| formula | space group | system | theory | remark | result |
|---|---|---|---|---|---|
| rhombohedral boron nitride | - | neutral N vacancy, 32-atom supercell | rev-vdW-DF2 | doubtful | total spin moment per cell 0.484 Bohr magnetons; maximum local spin moment 0.045 Bohr magnetons |
| AlIn2P3 (010) | Cc | 7.0-Å-thick slab | HSE06@PBE | - | E_vac − E_VBM 5.79 eV |
| Al2GaSb3 (11-20) | P3m1 | 4.4-Å-thick slab | PBE+D3 | - | conduction band minimum below the vacuum level 3.72 eV |
| CHfN2Ti2 | P-3m1 | - | DFT-PBEsol | - | density of electronic states g(E) within roughly 0.4 eV on either side of the Fermi level 0.327 states/eV per atom |